DFT results

MgSe/ZnSe on MgS0.45Se0.55(001)
functional: HSE06 + SOC
conduction-band edge of the second layer above that of the first layer: -0.468 eV
valence-band edge of the first layer above that of the second layer: -0.943 eV
calculated bandgap of the first layer: 3.54 eV
calculated bandgap of the second layer: 2.13 eV

Ge/Si heterostructure, pseudomorphic on Si0.3125Ge0.6875(001)
functional: HSE06 + SOC
conduction-band edge of the second layer above that of the first layer: -0.715 eV
valence-band edge of the first layer above that of the second layer: 0.685 eV
calculated bandgap of the first layer: 0.699 eV
calculated bandgap of the second layer: 0.669 eV
experiment: the interface of Si with Ge: conduction band offset = 0.26 eV (in size, capacitance-voltage), valence band offset = 0.22 eV (in size, 298 K, n-Ge on p-Si heterojunction, capacitance-voltage)

AlAs0.8125Sb0.1875/Al0.6875Ga0.3125As0.6875Sb0.3125 heterostructure, pseudomorphic on AlAs0.8125Sb0.1875(110)
functional: HSE06 + SOC
conduction-band edge of the second layer above that of the first layer: 0.171 eV
valence-band edge of the first layer above that of the second layer: -0.320 eV
calculated bandgap of the first layer: 1.65 eV
calculated bandgap of the second layer: 1.50 eV

In0.5Ga0.5P/In0.375Al0.0625Ga0.5625As0.125P0.875 heterostructure, pseudomorphic on GaAs(001)
functional: HSE06 + SOC
conduction-band edge of the second layer above that of the first layer: 0.0470 eV
valence-band edge of the first layer above that of the second layer: -0.0697 eV
calculated bandgap of the first layer: 1.94 eV
calculated bandgap of the second layer: 1.92 eV

InP/Zn0.625Cd0.375Se heterostructure, pseudomorphic on InP(110)
functional: HSE06 + SOC
remark: this method failed a lab check: barrier for electrons
conduction-band edge of the second layer above that of the first layer: -0.0279 eV

In0.5625Ga0.4375Sb/InSb heterostructure, pseudomorphic on In0.5625Ga0.4375Sb(001)
functional: HSE06 + SOC
conduction-band edge of the second layer above that of the first layer: 0.0533 eV
valence-band edge of the first layer above that of the second layer: -0.113 eV
calculated bandgap of the first layer: 0.174 eV
calculated bandgap of the second layer: 0.115 eV

β-In0.25Ga1.75O3/β-Ga2O3 heterostructure, pseudomorphic on β-Ga2O3(−201)
functional: a dielectric-dependent hybrid + SOC
conduction-band edge of the second layer above that of the first layer: 0.0345 eV
calculated bandgap of the first layer: 4.87 eV
calculated bandgap of the second layer: 5.05 eV

Al0.125Ga0.875Sb/GaSb on GaSb(001)
functional: HSE06 + SOC
conduction-band edge of the second layer above that of the first layer: -0.0695 eV
valence-band edge of the first layer above that of the second layer: -0.0576 eV
calculated bandgap of the first layer: 0.716 eV
calculated bandgap of the second layer: 0.589 eV

GaAs/GaP heterostructure, pseudomorphic on AlP(001)
functional: HSE06 + SOC
conduction-band edge of the second layer above that of the first layer: 0.00148 eV
valence-band edge of the first layer above that of the second layer: 0.678 eV
calculated bandgap of the first layer: 1.47 eV
calculated bandgap of the second layer: 2.15 eV

β-Al0.75In0.25GaO3/β-Al0.75Ga1.25O3 heterostructure, pseudomorphic on β-Ga2O3(001)
functional: a dielectric-dependent hybrid + SOC
conduction-band edge of the second layer above that of the first layer: 0.207 eV
calculated bandgap of the first layer: 5.50 eV
calculated bandgap of the second layer: 5.71 eV

β-Al0.75In0.25GaO3/β-AlIn0.5Ga0.5O3 heterostructure, pseudomorphic on β-AlIn0.5Ga0.5O3(−201)
functional: a dielectric-dependent hybrid + SOC
conduction-band edge of the second layer above that of the first layer: -0.130 eV
calculated bandgap of the first layer: 5.38 eV
calculated bandgap of the second layer: 5.14 eV

In0.8125Al0.1875P/In0.6875Al0.3125As on InP(110)
functional: HSE06 + SOC
conduction-band edge of the second layer above that of the first layer: -0.165 eV
valence-band edge of the first layer above that of the second layer: -0.425 eV
calculated bandgap of the first layer: 1.61 eV
calculated bandgap of the second layer: 1.02 eV

Si0.21875Ge0.78125/Ge heterostructure, pseudomorphic on Si(001)
functional: HSE06 + SOC
conduction-band edge of the second layer above that of the first layer: 0.108 eV
valence-band edge of the first layer above that of the second layer: -0.242 eV
calculated bandgap of the first layer: 0.590 eV
calculated bandgap of the second layer: 0.455 eV

In0.125Al0.6875Ga0.1875As/In0.25Ga0.75As0.0625P0.9375 heterostructure, pseudomorphic on In0.3125Al0.6875P(001)
functional: HSE06 + SOC
conduction-band edge of the second layer above that of the first layer: 0.139 eV
valence-band edge of the first layer above that of the second layer: 0.145 eV
calculated bandgap of the first layer: 1.78 eV
calculated bandgap of the second layer: 2.07 eV

GaAs0.75Sb0.25/Al0.0625Ga0.9375As0.9375Sb0.0625 heterostructure, pseudomorphic on GaAs(001)
functional: HSE06 + SOC
conduction-band edge of the second layer above that of the first layer: -0.0166 eV
valence-band edge of the first layer above that of the second layer: 0.301 eV
calculated bandgap of the first layer: 0.941 eV
calculated bandgap of the second layer: 1.23 eV

β-Al0.5Ga1.5O3/β-AlGaO3 heterostructure, pseudomorphic on β-Al0.5Ga1.5O3(010)
functional: a dielectric-dependent hybrid + SOC
conduction-band edge of the second layer above that of the first layer: 0.616 eV
calculated bandgap of the first layer: 5.58 eV
calculated bandgap of the second layer: 6.26 eV

Si0.71875Ge0.28125/Si0.25Ge0.75 heterostructure, pseudomorphic on Si(001)
functional: HSE06 + SOC
conduction-band edge of the second layer above that of the first layer: 0.185 eV
valence-band edge of the first layer above that of the second layer: -0.492 eV
calculated bandgap of the first layer: 0.915 eV
calculated bandgap of the second layer: 0.608 eV

β-Al0.5Ga1.5O3/β-AlGaO3 heterostructure, pseudomorphic on β-Ga2O3(−201)
functional: a dielectric-dependent hybrid + SOC
conduction-band edge of the second layer above that of the first layer: 0.492 eV
calculated bandgap of the first layer: 5.41 eV
calculated bandgap of the second layer: 6.05 eV

GaAs0.375Sb0.625/Al0.125Ga0.875As0.375Sb0.625 heterostructure, pseudomorphic on GaAs0.375Sb0.625(001)
functional: HSE06 + SOC
conduction-band edge of the second layer above that of the first layer: 0.0822 eV
valence-band edge of the first layer above that of the second layer: 0.0419 eV
calculated bandgap of the first layer: 0.616 eV
calculated bandgap of the second layer: 0.741 eV

PbSnO3/SrHf0.75Sn0.25O3 heterostructure, pseudomorphic on Ba0.5Pb0.5SnO3(001)
functional: a dielectric-dependent hybrid + SOC
remark: this method failed a lab check: barrier for electrons
conduction-band edge of the second layer above that of the first layer: 2.49 eV

Ge/Si0.15625Ge0.84375 heterostructure, pseudomorphic on Si0.3125Ge0.6875(001)
functional: HSE06 + SOC
conduction-band edge of the second layer above that of the first layer: 0.0224 eV
valence-band edge of the first layer above that of the second layer: 0.163 eV
calculated bandgap of the first layer: 0.699 eV
calculated bandgap of the second layer: 0.884 eV

In0.0625Al0.75Ga0.1875As/Al0.5Ga0.5As0.8125P0.1875 heterostructure, pseudomorphic on GaAs(001)
functional: HSE06 + SOC
conduction-band edge of the second layer above that of the first layer: 0.0483 eV
valence-band edge of the first layer above that of the second layer: -0.0442 eV
calculated bandgap of the first layer: 1.91 eV
calculated bandgap of the second layer: 1.91 eV

ZnS0.375Te0.625/Hg0.375Mg0.625S heterostructure, pseudomorphic on Hg0.375Mg0.625S(001)
functional: HSE06 + SOC
conduction-band edge of the second layer above that of the first layer: -0.891 eV
valence-band edge of the first layer above that of the second layer: 1.39 eV
calculated bandgap of the first layer: 1.88 eV
calculated bandgap of the second layer: 2.39 eV

Si0.28125Ge0.71875/Si0.65625Ge0.3125Sn0.03125 on Ge(001)
functional: HSE06 + SOC
conduction-band edge of the second layer above that of the first layer: -0.323 eV
valence-band edge of the first layer above that of the second layer: 0.184 eV
calculated bandgap of the first layer: 0.774 eV
calculated bandgap of the second layer: 0.636 eV

InP/In0.75Ga0.25P heterostructure, pseudomorphic on In0.75Ga0.25P(001)
functional: HSE06 + SOC
conduction-band edge of the second layer above that of the first layer: 0.0728 eV
valence-band edge of the first layer above that of the second layer: 0.0838 eV
calculated bandgap of the first layer: 1.41 eV
calculated bandgap of the second layer: 1.57 eV

Zn0.6875Cd0.3125Se/Zn0.5Mg0.5S heterostructure, pseudomorphic on GaAs(001)
functional: HSE06 + SOC
conduction-band edge of the second layer above that of the first layer: 0.701 eV
valence-band edge of the first layer above that of the second layer: 1.11 eV
calculated bandgap of the first layer: 1.89 eV
calculated bandgap of the second layer: 3.70 eV

Zn0.5625Cd0.4375Se/Zn0.4375Mg0.5625Se heterostructure, pseudomorphic on Zn0.625Cd0.375Se(001)
functional: HSE06 + SOC
conduction-band edge of the second layer above that of the first layer: 0.626 eV
valence-band edge of the first layer above that of the second layer: 0.484 eV
calculated bandgap of the first layer: 1.80 eV
calculated bandgap of the second layer: 2.91 eV

ZnSe0.6875Te0.3125/Hg0.0625Zn0.9375Se0.9375Te0.0625 heterostructure, pseudomorphic on ZnSe(001)
functional: HSE06 + SOC
conduction-band edge of the second layer above that of the first layer: -0.270 eV
valence-band edge of the first layer above that of the second layer: 0.391 eV
calculated bandgap of the first layer: 1.83 eV
calculated bandgap of the second layer: 1.95 eV

β-AlGaO3/β-Al0.25Ga1.75O3 heterostructure, pseudomorphic on β-AlGaO3(−201)
functional: a dielectric-dependent hybrid + SOC
conduction-band edge of the second layer above that of the first layer: -0.676 eV
calculated bandgap of the first layer: 6.33 eV
calculated bandgap of the second layer: 5.46 eV

Zn0.125Cd0.875Te/Cd0.125Mg0.875Te on Zn0.25Cd0.75Te(001)
functional: HSE06 + SOC
conduction-band edge of the second layer above that of the first layer: 0.773 eV
valence-band edge of the first layer above that of the second layer: 0.635 eV
calculated bandgap of the first layer: 1.30 eV
calculated bandgap of the second layer: 2.71 eV

InAs/In0.8125Ga0.1875As0.8125P0.1875 heterostructure, pseudomorphic on InAs(001)
functional: HSE06 + SOC
conduction-band edge of the second layer above that of the first layer: 0.0971 eV
valence-band edge of the first layer above that of the second layer: -0.0140 eV
calculated bandgap of the first layer: 0.300 eV
calculated bandgap of the second layer: 0.383 eV

Al0.8125Ga0.1875As/Al0.375Ga0.625As heterostructure, pseudomorphic on AlAs0.9375P0.0625(110)
functional: HSE06 + SOC
conduction-band edge of the second layer above that of the first layer: 0.0979 eV
valence-band edge of the first layer above that of the second layer: -0.253 eV
calculated bandgap of the first layer: 1.96 eV
calculated bandgap of the second layer: 1.81 eV